First-principles data

compound & space group & case & functional & remark & ΔH$_{f}$ [eV per atom] & measured \\
\hline
CoNi$_{2}$B$_{3}$ & C2/m, no. 12 & - & MACE-MPA-0 (machine-learned potential) & - & -0.28 & - \\
Fe$_{3}$Mn & Pm$\bar{3}$m, no. 221 & - & GGA-PBE & doubtful & 0.13 & - \\
Ta$_{2}$TiW$_{2}$C$_{5}$ & C2/m, no. 12 & - & revTPSS & doubtful: it includes the strain energy of another functional's geometry & -0.49 & - \\
In$_{5}$P$_{2}$As$_{3}$ & C2, no. 5 & - & GGA-PBEsol & - & -0.20 & - \\
LiGaS2 & Pna21 & - & GGA-PBEsol & - & -1.04 & - \\
Ag$_{3}$Cu$_{3}$SnBi & Pmm2, no. 25 & - & r2SCAN+D3(BJ) & doubtful: it includes the strain energy of another functional's geometry & 0.16 & - \\
SiO$_{2}$ & I4$_{1}$/amd, no. 141 & - & GGA-PBE & - & -2.57 & SiO2 (alpha, P3121): formation enthalpy = -910.94 kJ/mol (298 K) \\
SrCaTiSnO$_{6}$ & Pmmm, no. 47 & - & GGA-PBEsol & - & -2.72 & - \\
NbTaTi$_{2}$Si$_{4}$ & Pmm2, no. 25 & - & LDA & doubtful: it includes the strain energy of another functional's geometry & -0.48 & - \\
ZrHfO4 & Cmmm & - & GGA-PBEsol & doubtful: it includes the strain energy of another functional's geometry & -3.60 & - \\
InSn & P6$_{3}$/mmc, no. 194 & - & revPBE & doubtful: it includes the strain energy of another functional's geometry & 0.16 & - \\
Pb$_{2}$Si$_{4}$As$_{3}$P$_{3}$ & - & 2D sheet & r²SCAN & doubtful: it includes the strain energy of another functional's geometry & 0.07 & - \\
Ni$_{4}$GeSi$_{3}$ & Pm, no. 6 & - & PW91 & - & -0.41 & - \\
Hg$_{2}$Be$_{3}$S$_{2}$Se$_{3}$ & R3m, no. 160 & - & PET-OMat-S (machine-learned potential) & - & -0.46 & - \\
NbTiCN & Cm & - & optB86b-vdW & doubtful: it includes the strain energy of another functional's geometry & -1.25 & - \\
Ba$_{2}$LaSbO$_{6}$ & R$\bar{3}$, no. 148 & - & vdW-DF-C09 & - & -2.94 & - \\
Ti3Co3GeSi2 & P-62m & - & MACE-MPA-0 (machine-learned potential) & - & -0.73 & - \\
Co$_{3}$Al$_{4}$ & C2/m, no. 12 & - & GGA-PBE & - & -0.23 & - \\
TaNb$_{2}$CN$_{2}$ & P3m1, no. 156 & - & LDA & doubtful: it includes the strain energy of another functional's geometry & -1.15 & - \\
Cs$_{3}$PtF$_{5}$ & P4/mbm, no. 127 & - & GGA-PBEsol & doubtful: it includes the strain energy of another functional's geometry & -2.21 & - \\
IrNi3Sn4 & R3m & - & r²SCAN & doubtful: it includes the strain energy of another functional's geometry & -0.08 & - \\
MoSnHfSe$_{6}$ & P3m1, no. 156 & - & LDA & doubtful: it includes the strain energy of another functional's geometry & -0.63 & - \\
Pb2ZrHfO6 & R3m & - & SevenNet-l3i5 (machine-learned potential) & - & -2.50 & - \\
LiPd$_{2}$Tl & I4/mmm, no. 139 & - & GGA-PBEsol & doubtful: it includes the strain energy of another functional's geometry & -0.39 & - \\
Hf4Cr2CN & P-3m1 & - & optB88-vdW & doubtful: it includes the strain energy of another functional's geometry & -0.55 & - \\
NaLaPb$_{2}$O$_{6}$ & Amm2, no. 38 & - & SevenNet-0 (machine-learned potential) & - & -1.57 & - \\
MoNbS$_{4}$ & P$\bar{6}$m2, no. 187 & - & r²SCAN & doubtful: it includes the strain energy of another functional's geometry & -1.10 & - \\
CdSn$_{5}$Se$_{6}$ & Cmm2, no. 35 & - & rVV10 & doubtful: it includes the strain energy of another functional's geometry & -0.28 & - \\
PbGe & R-3m & - & LDA & doubtful: it includes the strain energy of another functional's geometry & 0.20 & - \\
GeSiO$_{4}$ & Cmmm, no. 65 & - & r2SCAN+D3(BJ) & - & -2.38 & - \\
Al$_{7}$GaAs$_{8}$ & Pm, no. 6 & - & PET-MAD-S 1.6 (machine-learned potential) & - & -0.59 & - \\
B$_{2}$NSb & P$\bar{4}$m2, no. 115 & - & PW91 & - & 0.52 & - \\